First-principles data

| compound | space group | theory | theoretical density [g/cm3] | formation energy ΔEcp relative to the most competing phases [meV atom⁻¹] |
|---|---|---|---|---|
| ErCuW2O8 | P2/c | r²SCAN | 8.38 | 13 |